DFT results

LDA gives PbGe₂Br₆ (space group #12) a formation energy from the elements of -0.94 eV per atom.
GAM gives AgHgCdSiS₄ (space group #82) a formation energy from the elements of -0.26 eV per atom.
r²SCAN gives Au₃BiTe₄ (space group #12) a formation energy from the elements of -0.10 eV per atom.
RPA@r2SCAN gives ScB₃N₄ (space group #8) a formation energy from the elements of -0.97 eV per atom.
r2SCAN+SOC predicts that HfPd₂In (space group #123) has a formation energy from the elements of -0.67 eV per atom.
AM05 gives MgHf₂B₆ (space group #191) (remark: doubtful: it includes the strain energy of another functional's geometry) a formation energy from the elements of -0.73 eV per atom.
r2SCAN+rVV10 gives Ti₂RuNi₂Pt₅ (space group #123) a formation energy from the elements of -0.44 eV per atom.
BEEF-vdW predicts that W₅Al₂C₃ (space group #166) (remark: doubtful: it includes the strain energy of another functional's geometry) has a formation energy from the elements of 0.09 eV per atom.
GGA-PBEsol predicts that CdZn3S2Se2 (space group Cmm2) has a formation energy from the elements of -0.68 eV per atom.
LDA gives Mg₃Pt₃Cu₂ (space group #71) (remark: doubtful: it includes the strain energy of another functional's geometry) a formation energy from the elements of -0.55 eV per atom.
MACE-MPA-0 (machine-learned potential) gives Al₃BN₂Sb₂ (space group #6) (remark: doubtful: it includes the strain energy of another functional's geometry) a formation energy from the elements of -0.30 eV per atom.
GGA-PBEsol predicts that CuAgSi₄As₆ (space group #8) has a formation energy from the elements of 0.00 eV per atom.